Calculated properties

Crystal, Space group, System, Theory, Remark, Result
VTiHfSe6, -, "neutral point defect v_Se (next to 2 Hf and 1 Ti) in a sheet, 27-atom cell", r2SCAN meta-GGA, "doubtful: the average over energy may be far from the value at the Fermi level itself, and can even change the other way", DOS near EF (about ±0.4 eV) 0.251 states/eV per atom
Rh4Co, R-3m, "(11-20) surface, 4.0 Å film", r2SCAN meta-GGA, doubtful, net spin moment 0.67 μB per atom
Al4Y5La, P4/mmm, -, BEEF-vdW, -, DOS near EF (about ±0.2 eV) 0.665 states/eV per atom
AgSr2Ge2, C2/m, "(010) surface plane, 9.3 Å film", DFT (PBEsol), -, vacuum work function 3.13 eV